Simulation summary

r²SCAN run on LiBiV₄O₁₂ (P1̄), at 10 GPa finished: mean atomic volume = 10.8 A^3/atom
GGA-PBEsol run on HfZr₂GeO₈ (I4̄), +1% biaxial strain in the (001) plane, other dimensions held finished: energy relative to the unstrained structure = 3.579 meV per atom, average in-plane stress (tensile positive) = 5.615 GPa
GGA-PBE run on CuGaAsCl (I2₁2₁2₁), -2.4% biaxial strain in the (100) plane finished: energy relative to the unstrained structure = 4.646 meV per atom, average in-plane stress (tensile positive) = -1.310 GPa, directional harmonic mean hole mass ⟨1/mh*⟩⁻¹ = 0.935 mₑ
GGA-PBE run on Zr₂Mo₂InTe₈ (Imm2) finished: DOS within ~0.4 eV of EF = 0.360 states/eV per atom, degree of spin polarisation around EF = -5.11 %, largest local magnetic moment (spin contribution) = 0.139 μB
HSE06@PBE run on BaSrO₂ (R3̄m), -3.6% biaxial strain in the (11-20) plane finished: theoretical Eg (direct) = 3.822 eV
GGA-PBE run on Mn₃Pd₉B₅ (P6̄2m) finished: E_form = -0.12 eV/atom
WC run on HfZrO₄ (P4̄m2), +1.5% biaxial strain in the (100) plane finished: theoretical Eg = 4.11 eV
PBE+D3(BJ) run on Bi₂Sc₂Se₃Te₃ (Cm) finished: mean atomic volume = 28.5 A^3/atom
Tersoff (force field) run on Ge₅Si₉ (R3m) finished: GH = 54.70 GPa, Young's modulus (Voigt–Reuss–Hill average) = 136.3 GPa, C11 = 171.9 GPa, C12 = 53.64 GPa, C13 = 43.36 GPa, C33 = 180.0 GPa
GGA-PBEsol run on Ba₂HfZrO₆ (P4/mmm), at 1.5 GPa finished: lowest zone-center optical phonon frequency (negative if imaginary) = 82.61 1/cm, mean electronic dielectric constant ε∞ = 4.831, n_avg (long-wavelength limit, mean over directions) = 2.198, birefringence (ne − no) = -0.001
GGA-PBEsol run on AuCu₃Sn₄ (P2/m), +1.5% biaxial strain in the (001) plane finished: distance from gold to the furthest atom in its first coordination sphere = 2.819 Å, out-of-plane strain normal to (001) = -1.783 %
GGA-PBE run on BaSi2 (P6/mmm) finished: DOS within ~0.2 eV of EF = 0.630 states/eV per atom
r²SCAN run on Hf₃Nb₂C₅ (R3̄m) finished: mean atomic volume = 11.9 A^3/atom
GGA-PBE run on InScAl2N4 (P3m1), +1% biaxial strain in the (10-10) plane finished: cell parameter along the c axis = 10.86 Å, ρ = 4.277 g cm⁻³, ⟨dNN⟩ = 1.980 Å, shortest bond length from Sc to its first coordination sphere = 2.057 Å, distance from scandium to the furthest atom in its first coordination sphere = 2.161 Å, out-of-plane strain normal to (101̄0) = -0.791 %
PET-OMat-S (machine-learned potential) run on Ti₂NbMoC₄ (R3m) finished: lowest zone-center optical phonon frequency (negative if imaginary) = 82.27 1/cm
PBE+D3(BJ) run on In₂GaAlS₆ (Cm), +3% biaxial strain in the (010) plane finished: theoretical Eg = 1.03 eV
MACE-MPA-0 (machine-learned potential) run on NiCu3 (C2/m), +2.25% biaxial strain in the (001) plane finished: energy relative to the unstrained structure = 5.807 meV per atom, average in-plane stress (tensile positive) = 3.483 GPa
PET-OMat-S (machine-learned potential) run on TaInAs (C2) (remark: without LO-TO splitting) finished: highest Γ-point phonon frequency = 225 1/cm
SevenNet-l3i5 (machine-learned potential) run on CoAl (P213) finished: mean atomic volume = 12.3 A^3/atom
GGA-PBEsol run on HfTiNb2N4 (P2/m), -0.5% uniaxial strain along [001] finished: DOS within ~0.2 eV of EF = 0.390 states/eV per atom, energy relative to the unstrained structure = 0.306 meV per atom, applied uniaxial stress (σ > 0 for tension) = -1.868 GPa
r²SCAN run on KCo₂As₂ (I4/mmm) finished: mean atomic volume = 19.1 A^3/atom
TPSS run on Sn₇Ge (P4̄3m) finished: N(EF) = 0.085 states/eV per atom
DFT-LDA run on Pb2CGe (R3m) finished: E_form = 1.06 eV/atom
GGA-PBE run on PtWO₄ (P2/c), on the lattice of NiWO4 finished: theoretical Eg = 0.00 eV